First-principles data

[HSE06] tetragonal Tl2SeBr6 (space group I4/m): heat of formation = -0.55 eV atom⁻¹
[r²SCAN] orthorhombic Al2PtCu (space group Cmmm): heat of formation = -0.65 eV atom⁻¹
[PET-MAD-S 1.6 (machine-learned potential)] Mg3Pd3Zn2 (space group Immm): atomic volume = 15.4 Å³/atom
[vdW-DF3-opt1] monoclinic PbRbSbBr4Cl2 (space group C2): mixing energy relative to RbPbSbCl6 and RbPbSbBr6 in the P312 structure = -0.654 meV/atom